- CdZnGa4O8 (F-43m): GFN1-xTB (tight binding) average volume per atom 11.9 A^3/atom
- Cu2CdHfO4 (P4mm): rVV10 heat of formation -1.31 eV per atom
- ordered Hf0.5Zr0.5O2 (P-4m2): GW (G0W0@PBE) calculated energy gap 5.86 eV
- SiGeO4 (P63mc): DFT (r2SCAN) calculated smallest direct gap 4.716 eV
- Zn5S2Se2Te (R3m), +2.4% biaxial strain in the (10-10) plane: Stillinger-Weber (force field) strain energy 11.05 meV per atom, mean in-plane stress σ∥ (positive = tensile) 3.135 GPa
- InGa2SbAs2 (P3m1): DFT-PBEsol density 5.482 g/cm³, mean NN distance 2.532 Å, lattice parameter a 4.217 Å, c-axis lattice parameter 10.34 Å, mean bond length between the Sb site and its 4 nearest neighbours 2.619 Å
- CdSnPAs (R3m): DFT-PBEsol density 5.244 g/cm³, mean NN distance 2.530 Å, lattice parameter a 4.238 Å, c-axis lattice parameter 20.59 Å, mean bond length between the As site and its 4 nearest neighbours 2.709 Å
- NaPb (P4/mmm): DFT (LDA) (remark: doubtful) average vF 10.56 10⁵ m/s